amorphous indium gallium zinc oxide with an atomic ratio of In:Ga:Zn = 3:2:1, O atom (bonded to 3 In and 1 Ga at 1.94 to 2.36 Å), undefected host, quenched structure no. 2
functional: r²SCAN
remark: such values missed their lab check; a learned potential made the glass
quadrupole coupling C_Q of ¹⁷O: 3.33 MHz
field-gradient asymmetry η: 0.47

reaction Ti(N(CH3)2)2(NH3)* → Ti(N(CH3)2)(NH3)* + N(CH3)2* on N/Ti-terminated TiN(100)
functional: optB88-vdW//rev-vdW-DF2
remark: the same calculation in rev-vdW-DF2 missed its lab check; a lower path, on which other bonds change too, may exist
activation barrier from the adsorbed reactant: 1.72 eV

gas-phase reaction ZrBr4 + H2S → ZrBr3(SH) + HBr
functional: r2SCAN-D4//PBE0-D3(BJ)
remark: not checked against measurements; the saddle lies below the separated products; the barrier from the reactants' complex may be much higher
activation enthalpy at 298 K (one step, from separated reactants): 54.5 kJ/mol

O_i in a-Ga-Zn-O (Ga:Zn = 2:1), site whose q = 0 relaxed structure is a peroxide, cation distances 1.86 Å (Ga) and 1.92 Å (Ga) for one O, 2.04 Å (Ga) and 2.11 Å (Zn) for the other
functional: r²SCAN
remark: a learned potential made the glass; not checked against measurements, and a related check on crystals missed; a single hole may be bound too weakly; one site in one model; a lower form of another sort isn't counted
transition level below conduction band (0/-1): 1.47 eV
transition level above valence band (0/-1): 0.08 eV

wurtzite CoO(0001) with 5.7 bridging OH per nm² (a model of cobalt's native oxide), reaction [C6H5N]H* + HfCl4 → [C6H5N]HfCl3* + HCl at a full inhibitor layer of aniline (bound by aniline + OH* → C6H6N* + H2O; 3.6 per nm²), 1.40 nm² cell
functional: rev-vdW-DF2//r2SCAN+rVV10
remark: not checked against measurements; other bonds change too; this method nearly closes the oxide's gap
reaction energy (from the separated reactants to the separated products): 1.73 eV

Si2Cl6 adsorbed on bare anatase TiO2(101), coverage 0.86 per nm², intact
functional: r2SCAN+rVV10
remark: not checked against measurements; at best metastable, as a reacted form is lower in r2SCAN+rVV10
adsorption energy (negative if bound): -0.85 eV

HfSiO4 [I41/amd], complex formed by a hydrogen interstitial and titanium replacing hafnium, charge +1, C1 symmetry, local vibrational mode: the 4th highest of 4, in a phonon gap
functional: r²SCAN
share of the mode's kinetic energy (on the defect's H): 0.36
share of the mode's kinetic energy (on an O 0.99 Å from the defect's H): 0.32
share of the mode's kinetic energy (on a nearby Si): 0.21
angle of the motion from the c axis (for the defect's H): 22 degrees

hydroxylated monoclinic HfO2(-111), with 2.3 terminal OH and 2.3 bridging OH per nm², C atom (bonded to 2 H and 2 C) of intact adsorbed (2,4-dimethylpentadienyl)(ethylcyclopentadienyl)ruthenium, coverage 0.76 per nm²
functional: HSE06 ΔSCF on r2SCAN+rVV10 geometries
remark: its lab check passed, but had no case like this
core-level C 1s binding energy (from the vacuum level of the adsorbate-free surface, calibrated to one measured line): 290.17 eV

bare Ru(0001) surface, HfI4 adsorbed on a full inhibitor layer of butylphosphonic acid (bound by BuPO3H2 → PC4H10O3* + ½ H2; 5.7 per nm²), less one molecule per cell,, surface cell area 1.57 nm², p = 10 Pa
functional: transition-state theory on rev-vdW-DF2//r2SCAN+rVV10
remark: not checked against measurements; the reference layer relaxed to a lower form; with estimated vibrations
log10 of the equilibrium fractional coverage by the intact molecule, ignoring reactions (250 °C): -10.5

isolated neutral He–Br diatomic system, lowest state identified, atoms colliding head-on, vs. initial relative kinetic energy
functional: scalar-relativistic ωB97M-V
remark: not checked against measurements
distance of closest approach (at 1000 eV): 0.2371 Å
distance of closest approach (at 3000 eV): 0.1356 Å

amorphous indium gallium zinc oxide with an atomic ratio of In:Ga:Zn = 5:1:6, Zn atom (neighbours O at 1.91, 1.94 and 2.01 Å; H at 1.68 Å; nearest metal Zn at 2.91 Å; 1.68 Å from the defect) at interstitial H (charge -1; as H on metal; nearest metals Zn at 1.7 Å, In at 2.0 Å, In at 2.8 Å, In at 3.0 Å and Zn at 3.1 Å)
functional: HSE06 on r2SCAN geometries
remark: such values missed their lab check; a learned potential made the glass; usually not the lowest form at this charge
quadrupole coupling C_Q of ⁶⁷Zn: -18.7 MHz
field-gradient asymmetry η: 0.39

polar o-phase (Pca21) Hf0.5Zr0.5O2 (101) film with 3 layers of metal ions and vacuum on both sides, polar c axis, alternating Hf/Zr layers, bare surfaces named for the polarization before relaxation
functional: LDA on r2SCAN+rVV10 geometries
remark: not checked against measurements
energy of the crystal that it was cut from relative to the bulk monoclinic (P21/c) phase: 43.3 meV per cation

Ti_2/β-Si3N4(0001) (bare surface), energetically lowest form found, including reactive binding to the surface
functional: HSE06+D3(BJ)//r2SCAN+rVV10
remark: the same calculation in r2SCAN+rVV10 missed its lab check; it reacts with the surface, and a lower structure may well be missing; the surface is metastable, as it has a lower form
binding energy per atom against isolated adatoms (positive if bound): -0.07 eV
binding energy per atom against free atoms (positive if bound): 6.27 eV

W, beryllium substitutional
functional: GGA-PBEsol
remark: this method missed its lab check
change in formation energy at a hydrostatic volume change of -1.5%: -147 meV
change in formation energy at a hydrostatic volume change of +1.5%: 132 meV
change in formation energy at -2% biaxial strain in the (110) plane: -274 meV
change in formation energy at +2% biaxial strain in the (110) plane: 164 meV
change in formation energy at -1% strain under uniaxial stress along [100]: -51 meV
change in formation energy at +1% strain under uniaxial stress along [100]: 33 meV

amorphous In-Ga-Zn oxide (In:Ga:Zn = 1:2:1), Zn atom (with a share of the trapped electrons; neighbours O at 1.97, 1.97 and 2.20 Å; nearest metal Zn at 2.47 Å; 3.68 Å from the defect) at interstitial H (charge -1; as a hydroxyl; nearest metals Ga at 2.5 Å, Ga at 2.6 Å, Ga at 2.6 Å, In at 2.7 Å and Ga at 3.4 Å)
functional: r²SCAN
remark: not checked against measurements; a learned potential made the glass; metals trap two of the electrons, and in HSE06 such forms are almost never as stable as charge +1; includes a lasting rearrangement of the glass; without the cell's charged background, about 0.2 eV higher per unit of positive charge; with the core hole its sign may differ
initial-state Zn 1s binding-energy shift (relative to its element's mean in the defect-free film): 0.43 eV
initial-state Zn 1s binding-energy shift (relative to the same atom without the defect): 0.63 eV

disordered RuO2/Ru(0001) with 3.8 OH nm⁻², a stand-in for ruthenium's native oxide, reaction WF6 → WF5* + F* (with further changes of bonds), surface cell area 1.57 nm², p = 10 Pa
functional: transition-state theory on rev-vdW-DF2//r2SCAN+rVV10
remark: this method missed its lab check on sticking probabilities; includes a rearrangement of the surface; its electronic state is in doubt; one patch of a glass that a learned potential made; other bonds change too; the product can fall back, so it assumes a further step that takes 1 s
log10 of the net rate per site in s⁻¹, ignoring competing reactions (150 °C): 2.4
log10 of the net rate per site in s⁻¹, ignoring competing reactions (250 °C): -0.2
log10 of the net rate per site in s⁻¹, ignoring competing reactions (350 °C): -2.0
log10 of the net rate per site in s⁻¹, ignoring competing reactions (450 °C): -3.3

gaseous SiMe2Br2, name: dibromodimethylsilane
functional: ωB97M-V//ωB97X-D3(BJ)
Si 3p share of the extra electron's orbital in the relaxed anion: 37 %
Br 4p share of the extra electron's orbital in the relaxed anion: 31 %
Si 3s share of the extra electron's orbital in the relaxed anion: 20 %
root-mean-square radius of the extra electron's orbital in the relaxed anion: 2.2 Å

the reactant complex of the gas-phase ligand exchange Ti(N(CH3)2)4 + AlH3 → TiH(N(CH3)2)3 + AlH2(N(CH3)2), singlet
functional: ωB97X-D3(BJ)
Ti-N distance (bond that the reaction breaks): 2.07 Å
Ti-N Mayer bond order (bond that the reaction breaks): 0.57
Al-H distance (bond that the reaction breaks): 1.61 Å
Al-H Mayer bond order (bond that the reaction breaks): 0.88
Ti-H distance (bond that the reaction forms): 3.21 Å
Ti-H Mayer bond order (bond that the reaction forms): 0.07

gas-phase reaction HfBr4 + NH3 → HfBr3(NH2) + HBr
functional: ωB97M(2)//PBE0-D3(BJ)
remark: not checked against measurements
reaction enthalpy at 298 K: 77.4 kJ/mol

vacant O site in amorphous Ga2O3, 180-atom model no. 1
functional: r²SCAN
remark: a learned potential made the glass; not checked against measurements
mean energy over all O sites, relative to the most stable form found (charge +2, each only locally relaxed): 1.74 eV
standard deviation of the energy over all O sites (charge +2, each only locally relaxed): 0.82 eV

Si2ON2 [Cmc21], tungsten replacing silicon
functional: DD-RSH-CAM
remark: spin-orbit coupling matters here, and is left out; less sure for a partly filled d or f shell; the host's gap may be too wide
transition level above valence band (+2/+1): 2.28 eV
transition level below conduction band (+2/+1): 5.83 eV
transition level above valence band (+1/0): 3.75 eV
transition level below conduction band (+1/0): 4.36 eV
transition level above valence band (0/-2): 6.24 eV
transition level below conduction band (0/-2): 1.87 eV

the reaction HF* → F* + H* on Mo(110) precovered with 11.6 C per nm², 1.12 nm² cell
functional: harmonic transition-state theory on rev-vdW-DF2
remark: this method missed its lab check on clean surfaces' barriers; the surface itself rearranges; the layer rearranges into a lower form than its reference; the layer has a lower arrangement that the search missed; counts from the reactant's rearranged layer; the search may have missed a lower arrangement of the layer; may include a further rebuilding of the surface
log10 of the backward rate constant in s⁻¹ (300 °C, per site at unit coverages): -5.4

O-covered Mo5Si3(110) surface with Si termination (atomic O adlayer), A = 1.01 nm²
functional: rev-vdW-DF2
remark: the surface itself rearranges; at best metastable in rev-vdW-DF2
work function (23.9 per nm²): 6.23 eV
mean Bader charge per adsorbate (23.9 per nm²): -1.39 e

gas-phase reaction Ru(EtCp)2 + C6H5OH → Ru(OC6H5)(EtCp) + EtCpH, second reactant: a molecular model of a phenolic hydroxyl; surface modeled: an oxidised carbon mask, or a resist; EtCpH: 1-ethylcyclopentadiene
functional: r2SCAN-D4//ωB97X-D3(BJ)
remark: not checked against measurements; the saddle lies below the separated products
activation enthalpy at 298 K (from separated reactants, singlet path): 153.8 kJ/mol

a-InGaZnO4 (6.9 OH/nm²), surface O atom (bonded to 3 Ga; 4.1 Å below the adsorbate-free surface's top heavy atom) beside intact adsorbed AlCl3, adsorbed at an areal density of 0.86/nm²
functional: r2SCAN on r2SCAN+rVV10 geometries
remark: one small patch, and a learned potential made the glass; the surface is metastable, as it has a lower form; a bond of the surface opens
Bader charge of O (ground state): -1.30 e
Bader charge of O (with the core hole, counting its charge): -0.80 e

dissociation of adsorbed CH3 into adsorbed CH2 and H on Rh(111) with 7.9 preadsorbed CH3 per nm², A = 1.01 nm²
functional: optB88-vdW//rev-vdW-DF2
remark: the same calculation in rev-vdW-DF2 missed its lab check on clean surfaces' barriers; the layer rearranges into a higher form than its reference, and a lower one may exist; the search may have missed a lower arrangement of the layer
activation barrier from the adsorbed reactant: 0.53 eV
reverse activation barrier from the separately adsorbed products: 0.25 eV
energy of the transition state less that on the clean surface, both relative to the gas: 0.75 eV

amorphous indium gallium zinc oxide with an atomic ratio of In:Ga:Zn = 2:1:1, In atom (bonded to 5 O at 2.07 to 2.26 Å), undefected host, quenched structure no. 3
functional: r²SCAN
remark: such values missed their lab check, which had only other elements; a learned potential made the glass
quadrupole coupling C_Q of ¹¹⁵In: -71 MHz
field-gradient asymmetry η: 0.38

bare W(110) versus amorphous Si3N4 with 4.3 NH2 and 4.3 NH per nm², initial uptake of Mo(CO)6 after the inhibitor acetylacetone (enol) (100 Pa; a layer with a one-molecule gap in each cell wherever it stays), p_precursor = 10 Pa
functional: transition-state theory on optB88-vdW//r2SCAN+rVV10 (no better than guessing on published processes)
remark: r2SCAN+rVV10 missed its lab check on sticking probabilities; first steps on ideal surfaces, not a film's selectivity; one patch of a glass that a learned potential made; the slab has a lower form; this approach missed its lab check on selectivity; uptake on W(110) may be too high
log10 of the uptake rate on W(110) over that on Si3N4 (150 °C): 9.2
log10 of the uptake rate on W(110) over that on Si3N4 (250 °C): 8.2
log10 of the uptake rate on W(110) over that on Si3N4 (350 °C): 7.5

Si(001)-(2×1):H surface, apart from the reacting sites, reaction Cl* + H* → HCl(g) (recombinative desorption; both atoms leave one Si atom) with both atoms from the first of two neighbouring top atoms that aren't dimerised (SiH-Cl and SiH-H), surface supercell of 2.36 nm²
functional: rev-vdW-DF2//r2SCAN+rVV10
remark: not checked against measurements
reaction energy (to the separated products): 2.24 eV
reaction energy (to the adsorbed products, before desorption): 1.97 eV
desorption energy of the gaseous product: 0.27 eV

AgTaO3 with the perovskite structure, unstressed R-3c structure, pseudo-cubic axes ordered a ≤ b ≤ c
functional: r2SCAN+rVV10
remark: not checked against measurements
mean bond angle at the anions that join octahedra: 160.6 degrees
largest deviation of a cell angle from 90°: 0.7 degrees

amorphous In-Ga-Zn oxide (In:Ga:Zn = 2:1:2), O atom (bonded to 3 In and 1 Zn; 3.97 Å from the defect) at interstitial H (charge +1; as a hydroxyl; nearest metals Zn at 2.4 Å, Zn at 2.5 Å, In at 2.8 Å, Ga at 3.0 Å and In at 3.1 Å)
functional: r²SCAN
remark: not checked against measurements; a learned potential made the glass; without the cell's charged background, about 0.2 eV higher per unit of positive charge; with the core hole its sign may differ
initial-state O 1s binding-energy shift (relative to its element's mean in the defect-free film): 0.11 eV
initial-state O 1s binding-energy shift (relative to the same atom without the defect): 0.08 eV

rutile SnO2 [P42/mnm], vacancy on the oxygen sublattice, charge 0, atom: Sn with 5 O at 2.07 to 2.08 Å, 2.0 Å from the defect
functional: r2SCAN ΔSCF
remark: such values missed their lab check, which had only other elements
core-level Sn 3d binding-energy shift (relative to the perfect crystal): -0.48 eV
initial-state part of the Sn 3d shift (relative to the perfect crystal): 0.16 eV
final-state (screening) part of the Sn 3d shift (relative to the perfect crystal): -0.64 eV